Simulation summary

- non-crystalline InGaZnO<sub>4</sub>, O atom (bonded to 1 In, 2 Ga and 1 Zn; 3.65 Å from the defect) at interstitial H (charge +1; as a hydroxyl; nearest metals In at 2.4 Å, In at 2.6 Å, Ga at 2.9 Å, In at 3.0 Å and Ga at 3.1 Å): HSE06 on r²SCAN geometries (remark: such values missed their lab check; a learned potential made the glass) quadrupole coupling C_Q of ¹⁷O 2.89 MHz